Computed values

Q: What does RPBE//rev-vdW-DF2 give for the reaction CHCCHCHCCH* → CHCCHCHCC* + H* on Rh(100)?
A: The activation barrier from the adsorbed reactant is 0.81 eV and the energy of the transition state relative to the gas-phase reactant is -3.92 eV.

Task: estimate the RPBE//rev-vdW-DF2 result for CH3C(CH2)N* → CH3C(CH)N* + H* on the Ni/Si-terminated NiSi(010) surface (lattice parameters b < a < c).
Answer: activation barrier from the adsorbed reactant 1.23 eV

Task: estimate the rev-vdW-DF2 result for the reaction Ir(hfac)(CO)2* → Ir(CF3C(O)CC(CF3)O)(CO)2* + H* on Ir(100) (hfac: hexafluoroacetylacetonate) (remark: this method missed its lab check; it probably has a faster way to split).
Answer: activation barrier from the adsorbed reactant 0.60 eV and energy of the transition state relative to the gas-phase reactant -2.91 eV

Task: estimate the rev-vdW-DF2 result for the reaction Al(CH3)2Cl* → Al(CH3)Cl* + CH3* on the Al/Sc termination of Al3Sc(111) precovered by Br at 7.7 per nm² (1.16 nm² cell) (remark: this method missed its lab check on clean surfaces' barriers).
Answer: activation barrier from the adsorbed reactant 1.82 eV and energy of the transition state relative to the gas-phase reactant 1.33 eV